Simulation summary

r2SCAN meta-GGA gives an In atom (bonded to 5 O; 3.92 Å from the defect) at interstitial H (charge -1; as a hydroxyl; nearest metals Ga at 2.5 Å, Ga at 2.7 Å, In at 2.7 Å, Zn at 2.7 Å and Ga at 2.8 Å) in a-InGaZnO₄ (remark: not checked against measurements; a learned potential made the glass; it may ionize in a larger cell; metals trap two of the electrons, and in HSE06 such forms are almost never as stable as charge +1; includes a lasting rearrangement of the glass; without the cell's charged background, about 0.2 eV higher per unit of positive charge; with the core hole its sign may differ) an In 1s XPS binding energy shift (initial-state approximation) referenced to the mean of all In sites in the defect-free film of 0.19 eV and an In 1s BE shift (initial state only, same atom, defective minus pristine) of 0.04 eV.